DFT (PBEsol) gives LuAuOS in Cmme (remark: without LO-TO splitting) a highest zone-center phonon of 520 cm⁻¹.